DFT results

compound & symmetry & theory & remark & formation energy [eV per atom] \\
\hline
Fe₂SeTe & P6̄m2, #187 & PW91 & doubtful: it includes the strain energy of another functional's geometry & 0.20 \\
Cs₂Y₂Hg₂Se₅S & Amm2, #38 & vdW-DF-cx & - & -1.47 \\